Calculated properties

Formula, Symmetry, Case, Method, DOS within ~0.4 eV of EF [states/eV per atom]
Hf₃TaAl₂C₂, P3m1, "neutral hafnium monovacancy (site 1 of 3), supercell size: 32 atoms", SCAN, 0.341